Q: What does rev-vdW-DF2 give for the band of the Mo-O stretch of O bonded to Mo (the higher in wavenumber of 2 such; one mode per cell) at the reacting site after the step O-H* + MoOCl4 → O-MoOCl3* + HCl on hydroxylated (-111) surface of monoclinic HfO2 with 2.3 terminal OH/nm² and 2.3 bridging OH/nm² (slab model with a cell area of 1.3 nm²) (remark: not checked against measurements; other bonds also changed, which the equation doesn't show; the product may have lower forms)?
A: The infrared intensity (per cell, field normal to the surface) is 74 km/mol.

Q: What does r2SCAN+rVV10 give for the band of the O-H stretch of weakly hydrogen-bonded OH bonded to Hf (one mode per cell) at the reacting site before the step O-Hf(C5H5)(OH)2* + H2O → O-Hf(OH)3* + CpH (earlier: HfCp(NMe2)3 binds at O-H and loses NMe2 as HNMe2, then H2O replaces the grafted group's NMe2 with OH, releasing HNMe2 (twice)) on alpha-cristobalite SiO2 (101) surface carrying 4.9 × 10¹⁴ single silanols/cm² (slab model with a cell area of 1.6 nm²) (remark: not checked against measurements)?
A: The infrared intensity (per cell, field normal to the surface) is 34 km/mol.